Computed values

Au3CsO2 (P-3m1, #164) by r2SCAN meta-GGA => hole effective mass (harmonic mean over directions) 0.670 m_0
ordered Cd0.75Hg0.25S0.375Se0.625 (R3m, #160) by DFT (PBEsol) => volumetric mass density 7.580 g cm⁻³, average nearest-neighbor distance 2.758 Å, unit-cell parameter a 3.922 Å, c-axis length 77.30 Å, average distance from the Hg site to its 6 nearest neighbors 2.794 Å